Cs3SO4F (space group No. 215) | DD-RSH-CAM | calculated energy gap 9.24 eV
Cd3Zn2Se2Te3 (space group No. 160), under biaxial strain of +1.5% in the (0001) plane | M06-SX | calculated energy gap 1.27 eV
Sr3SSe2 (space group No. 164), under 2 GPa pressure | BEEF-vdW | calculated energy gap 2.38 eV
NaSrAs (space group No. 216) | HSE06 | calculated energy gap 1.99 eV